DFT results

formula & system & theory & remark & result \\
\hline
amorphous In-Ga-Zn oxide (In:Ga:Zn = 1:1:4) & O atom (bonded to 1 In and 3 Zn; 3.96 Å from the defect) at interstitial H (charge -1; as a hydroxyl; nearest metals Zn at 2.5 Å, In at 2.5 Å, Zn at 2.6 Å, Zn at 2.6 Å and In at 2.7 Å) & r2SCAN & such values missed their lab check; a learned potential made the glass; it may ionize in a larger cell; metals trap two of the electrons, and in HSE06 such forms are almost never as stable as charge +1; includes a lasting rearrangement of the glass & C_Q(¹⁷O) 2.47 MHz; η_Q 0.70 \\
dissociative (e,2e) ionization of gas-phase Nb(OH)4 to OH⁺ and neutral Nb(OH)3 & - & ωB97M-V//ωB97X-D3(BJ) & not checked against measurements; a ground state's spin is unsure & thermodynamic threshold (T = 0 K) 17.37 eV \\
(H2)_i in amorphous In–Ga–Zn–O (In:Ga:Zn = 4:2:3) & sites beside voids, averaged & HSE06 + transition-state theory with r²SCAN prefactors & a learned potential made the glass; not checked against measurements & decimal logarithm of the lowest-barrier H2 hopping rate per second at 100 °C, charge 0 -7.7; decimal logarithm of the lowest-barrier H2 hopping rate per second at 250 °C, charge 0 -1.9; decimal logarithm of the lowest-barrier H2 hopping rate per second at 400 °C, charge 0 1.3 \\
N on O's site in amorphous InGaZnO4 of low density (4.75 g/cm³) & at an O site originally bonded to Ga at 1.81 Å, In at 2.05 Å, In at 2.21 Å & HSE06 & a learned potential made the glass; not checked against measurements, and a related check on crystals missed; one site in one model; may include the glass's own relaxation & trap level E_t − E_v (−/+) 1.52 eV \\
Ru(0001) whose terrace holds 1.0 Br atoms per nm² & etch step *RuBr + *Br → RuBr2(g) (the Ru is an adatom, and takes Br from the terrace), in-plane supercell area: 1.01 nm2 & rev-vdW-DF2//r²SCAN+rVV10 & not checked against measurements; its electronic state is in doubt & energy of reaction to the adsorbed products, desorption energy not included -0.04 eV \\
normal spinel magnesium aluminium oxide & lanthanum replacing magnesium, under the most favourable growth conditions for the dopant, Δμ_La = -1.58 eV and Δμ_Mg = -0.73 eV relative to the elemental phases & r²SCAN with HSE06 band edges & not checked against measurements & formation energy (charge +1, Fermi level at VBM) -1.87 eV; defect formation energy at mid-gap 1.72 eV \\
dissociative (e,2e) ionization of gas-phase SnH2(AsH3) to AsH3⁺ and neutral SnH2 & - & r²SCAN-D4//ωB97X-D3(BJ) & not checked against measurements & thermodynamic threshold (T = 0 K) 10.31 eV \\
surface reaction Rh(C2H5)(CO)2(ads) + H(ads) → Rh(CO)2(ads) + C2H6(ads) on Rh(111) & - & optB88-vdW//rev-vdW-DF2 & the same calculation in rev-vdW-DF2 missed its lab check & activation energy relative to the separately adsorbed reactants 1.03 eV \\
amorphous Y2O3 & reaction Y-O + H2O → Y-OH + H-O of one molecule with one Y-O bond, at one 2.32 Å bond picked for a low transition state, with the attacked Y bonded to 6 O, and the leaving O to 3 Y at angles of 96° and 131° to the bond & rev-vdW-DF2 on r²SCAN+rVV10 geometries & the same calculation in r2SCAN+rVV10 missed its lab check on reaction energies; a learned potential made the glass; other bonds change too; the search is unsure in glasses with a metal; the molecule falls apart with no barrier & energy of reaction from the separated gas molecule and glass, negative when energetically favored -1.14 eV \\
acetylacetone (enol) adsorbed on Ge(100)-(2×1), with one Cl on each dimer atom & molecular adsorption, coverage 0.78 nm⁻² & RPBE-D3//r²SCAN+rVV10 & not checked against measurements & E_ads (negative for stable adsorption) -0.35 eV \\
the gas-phase dissociative electron attachment e⁻ + GeCpCl3 → GeCpCl2⁻ (rearranged) + Cl & - & ωB97M-V//ωB97X-D3(BJ) & not checked against measurements & thermodynamic threshold (T = 0 K) 0.44 eV \\
the gas-phase reaction ZrCl4 + H2S → ZrCl3(SH) + HCl & - & PBE0-D3(BJ) & not checked against measurements; the saddle lies below the separated products; the barrier from the reactants' complex may be much higher & H_TS − ΣH(separated reactants) at 298 K, one step 48.8 kJ/mol; entropy of the transition state relative to the separated reactants at 298 K and 1 bar, single step -133 J/(mol K) \\